Crystal & Symmetry & Case & Theory & Result \\
\hline
ordered GaAs0.5Sb0.5 & P3m1 & on the lattice of Al2AsSb & PBE & mean distance to the nearest neighbour 2.546 Å; mean distance from the Ga site to its 4 nearest neighbours 2.591 Å \\
Pb3Sn2S2Se3 & R3m & +3% biaxial strain in the (001) plane, other dimensions held & PBEsol & mean distance to the nearest neighbour 2.883 Å; shortest distance from S to its first shell of neighbours 2.722 Å; longest distance from S to its first shell of neighbours 3.218 Å \\
SbPbPO6 & P312 & on the lattice of SbPbAsO6 & PBE & mean distance to the nearest neighbour 1.905 Å; mean distance from the P site to its 6 nearest neighbours 1.779 Å \\
Cd2TeSe & Cm & +3% uniaxial strain along [010], other dimensions held & r2SCAN & mean distance to the nearest neighbour 2.735 Å; shortest distance from Cd to its first shell of neighbours 2.679 Å; longest distance from Cd to its first shell of neighbours 2.857 Å \\
Nb3WC2 & Cm & +1% uniaxial strain along [001], other dimensions held & r2SCAN & mean distance to the nearest neighbour 2.166 Å; shortest distance from C to its first shell of neighbours 2.139 Å; longest distance from C to its first shell of neighbours 2.209 Å \\
Cr1 Ge1 Te3 & - & 2D sheet, +0.8% biaxial strain in its plane & PBEsol & mean distance to the nearest neighbour 2.590 Å; height between the outermost atoms 3.370 Å; shortest distance from Cr to its first shell of neighbours 2.735 Å; longest distance from Cr to its first shell of neighbours 2.735 Å \\
CoNiGeSi & Pmn21 & -3.6% biaxial strain in the (001) plane, other dimensions held & PBE & mean distance to the nearest neighbour 2.258 Å; shortest distance from Co to its first shell of neighbours 2.289 Å \\
intermetallic ScTaTi4 & F-43m & on the lattice of ScTaV4 & PBE & mean distance to the nearest neighbour 2.698 Å; mean distance from the Ti site to its 6 nearest neighbours 2.563 Å \\